an O vacancy in amorphous In-Ga-Zn oxide (In:Ga:Zn = 1:3:2)
functional: DD-PBE0 + transition-state theory with r2SCAN prefactors
remark: a learned potential made the glass; not checked against measurements
inter-sample standard deviation of the diffusivity activation energy, charge state +2, between 100 and 400 °C: 0.24 eV